W2GeSi3 (Amm2), (010) surface, 6.9 Å film by PET-OMAD-S (machine-learned potential) => E_surf 2.12 J/m^2
Cs₃OCl (Pnma, #62), (010) face, film 4.5 angstroms in thickness by DFT-PBE => E_surf 0.08 J/m^2
BaSeS (Cc), (010) surface, 7.4 Å film by PET-OMat-S (machine-learned potential) => E_surf 0.51 J/m^2
manganosite (manganese(II) oxide), (001) face, film 8.7 angstroms in thickness by optB88-vdW (remark: not the ground state) => E_surf 0.97 J/m^2
Ta (Im-3m), (111) surface, 10.5 Å film by EAM (force field) => E_surf 2.53 J/m^2; vs experimental value: Ta (Im-3m): mean surface energy = 2.5 J/m² (solid at melting point)
Cd₂ZnSeTe₂ (Imm2, #44), (010) face, film 4.4 angstroms in thickness by PET-OMat-S (machine-learned potential) => E_surf 0.18 J/m^2
alpha-zinc diphosphide (P4₃2₁2, #96), (001) face, film 18.4 angstroms in thickness by PET-MAD-S 1.6 (machine-learned potential) => E_surf 0.63 J/m^2
Ta2O5 (Pmmn), (010) surface, 19.7 Å film by PET-MAD-S 1.6 (machine-learned potential) => E_surf 0.78 J/m^2